orthorhombic AgRu₂Al₃In [Amm2] (+2.4% biaxial strain in the (001) plane) was studied in r2SCAN, where its theoretical energy band gap equals 0.00 eV.

LaCoGe2 [Cmcm] was studied in MS-PBEl, where its theoretical energy band gap equals 0.00 eV.

Within r2SCAN, tetragonal Ta₆Mo [I4/mmm] (at 1.5 GPa) is found to have a theoretical energy band gap of 0.00 eV.

monoclinic CdMg₄Se₂Te₃ [C2/m] (at 1.5 GPa) was studied in HSEsol, where its theoretical energy band gap equals 1.06 eV.

orthorhombic CrMnAs₂ [Pmn2₁] (-0.5% biaxial strain in the (100) plane) was studied in r2SCAN, where its theoretical energy band gap equals 0.00 eV.

Within PBEsol, PbCdSTe [R3m] (remark: doubtful: the gap is so narrow that the bands may be crossed or inverted) is found to have a theoretical energy band gap of 0.04 eV.

La4Ge2SSe [Cmmm] was studied in r2SCAN, where its theoretical energy band gap equals 0.00 eV.

Within LDA, CrPt7 [Fm-3m] is found to have a theoretical energy band gap of 0.00 eV.